{"compound": "zinc sulfide", "space_group": "Cmc21", "method": "GGA-PBEsol", "ρ_calc [g/cm³]": 4.202, "mean nearest-neighbour distance [Å]": 2.320, "mean bond length at the S site for 4-fold coordination [Å]": 2.321, "measured": "ZnS (phase not stated): density 4.088 g/cm³ (single crystal, 300 K)"}